First-principles data

According to PET-OMat-S (machine-learned potential), AlIr2Sc2 in Immm, No. 71 (remark: without LO-TO splitting) has a highest Γ-point phonon frequency of 383 cm^-1.